Computed values

Q: What does GGA-PBEsol give for Ni2PdCoFe4 (100) (I4mm) (3.6 Å film)?
A: The average distance from each atom to its closest neighbor is 2.395 Å, the z_max − z_min of the slab's atomic positions is 2.657 Å and the shortest interatomic distance is 2.336 Å.

Q: What does r²SCAN give for PtBa2Si (11-20) (R3m) (6.5 Å film)?
A: The average distance from each atom to its closest neighbor is 2.807 Å, the z_max − z_min of the slab's atomic positions is 4.885 Å and the shortest interatomic distance is 2.351 Å.

Q: What does r²SCAN give for the (11-20) surface of Zr3TiAs4 (P3m1) (3.7 Å film)?
A: The average distance from each atom to its closest neighbor is 2.585 Å, the z_max − z_min of the slab's atomic positions is 2.533 Å and the shortest interatomic distance is 2.503 Å.

Task: estimate the r²SCAN result for rocksalt gallium telluride (001) (11.6 Å film).
Answer: average distance from each atom to its closest neighbor 2.792 Å, z_max − z_min of the slab's atomic positions 9.702 Å and shortest interatomic distance 2.768 Å

Q: What does r²SCAN give for half-Heusler CuMgSb (110) (10.9 Å film)?
A: The average distance from each atom to its closest neighbor is 2.614 Å, the z_max − z_min of the slab's atomic positions is 9.011 Å and the shortest interatomic distance is 2.493 Å.

Task: estimate the r²SCAN result for ordered Nb2W2.5Mo0.5 (110) (P4/mmm) (9.0 Å film).
Answer: average distance from each atom to its closest neighbor 2.718 Å, z_max − z_min of the slab's atomic positions 6.841 Å and shortest interatomic distance 2.642 Å

Q: What does r²SCAN give for ZnIrY (100) (Cmcm) (4.1 Å film)?
A: The average distance from each atom to its closest neighbor is 2.519 Å, the z_max − z_min of the slab's atomic positions is 3.272 Å and the shortest interatomic distance is 2.459 Å.

Task: estimate the r²SCAN result for AlCu5Co (11-20) (R3m) (6.4 Å film).
Answer: average distance from each atom to its closest neighbor 2.438 Å, z_max − z_min of the slab's atomic positions 5.740 Å and shortest interatomic distance 2.281 Å

Q: What does HSE give for the (10-10) surface of BaPdO3 (P63mc) (14.7 Å film)?
A: The average distance from each atom to its closest neighbor is 2.134 Å, the z_max − z_min of the slab's atomic positions is 12.96 Å and the shortest interatomic distance is 1.981 Å.

Task: estimate the GGA-PBEsol result for BiSnCuTe3 (110) (P2_1/m) (7.7 Å film).
Answer: average distance from each atom to its closest neighbor 2.750 Å, z_max − z_min of the slab's atomic positions 6.743 Å and shortest interatomic distance 2.494 Å

Task: estimate the HSE result for yttrium tantalate (110) (I4_1md) (4.9 Å film).
Answer: average distance from each atom to its closest neighbor 1.923 Å, z_max − z_min of the slab's atomic positions 4.745 Å and shortest interatomic distance 1.816 Å

Q: What does HSE06+D3 give for a 2D form of cadmium bromide (R-3m) (4 layers)?
A: The average distance from each atom to its closest neighbor is 2.792 Å, the thickness excluding van der Waals radii is 22.63 Å and the mean interlayer distance is 6.504 Å.

Task: estimate the r²SCAN result for Ta3Te4 (0001) (P6_3/m) (5.3 Å film).
Answer: average distance from each atom to its closest neighbor 2.725 Å, z_max − z_min of the slab's atomic positions 4.327 Å and shortest interatomic distance 2.625 Å

Q: What does r²SCAN give for NiZrSi2 (001) (Cmcm) (9.6 Å film)?
A: The average distance from each atom to its closest neighbor is 2.383 Å, the z_max − z_min of the slab's atomic positions is 7.971 Å and the shortest interatomic distance is 2.165 Å.

Task: estimate the r²SCAN result for the (100) surface of BaCa (P4/nmm) (9.3 Å film).
Answer: average distance from each atom to its closest neighbor 4.025 Å, z_max − z_min of the slab's atomic positions 7.504 Å and shortest interatomic distance 3.915 Å

Task: estimate the HSE result for the (100) surface of GeSc2Te4 (I-4m2) (5.8 Å film).
Answer: average distance from each atom to its closest neighbor 2.770 Å, z_max − z_min of the slab's atomic positions 3.753 Å and shortest interatomic distance 2.735 Å